DFT results

| crystal | case | theory | remark | E_t − E_v (+1/0), a-Al2O3 [eV] |
|---|---|---|---|---|
| interstitial-type H defect near the boundary of non-crystalline Al2O3 on non-crystalline SiO2 | 1.5 Å inside a-SiO2 from interface 2, coordinated by 1 O (q = +1) or 1 Al (q = -1) | r²SCAN | one site in one model; one charge is only metastable; the same calculation in HSE06 missed its lab check | 4.64 |